We ran DFT-HSE06 on Ta4SrO11 [P6322] (P = 4 GPa) and found that its theoretical smallest direct gap is 5.270 eV.